First-principles data

According to r²SCAN ΔSCF, a Zn atom (neighbours O at 1.95, 1.96, 1.98 and 2.09 Å; nearest metal Zn at 2.89 Å; 2.54 Å from the defect) at interstitial H (charge +1; as a hydroxyl; nearest metals Zn at 2.5 Å, In at 2.6 Å, Zn at 2.6 Å, Ga at 2.7 Å and Zn at 2.9 Å) in low-density non-crystalline InGaZnO4 (mass density 5.53 g/cm³) (remark: not checked against measurements; a learned potential made the glass; the structure isn't a minimum in HSE06; includes a lasting rearrangement of the glass; without the cell's charged background, about 0.2 eV higher per unit of positive charge) has a ΔBE(Zn 2p) relative to the Zn mean in the defect-free film of 0.52 eV.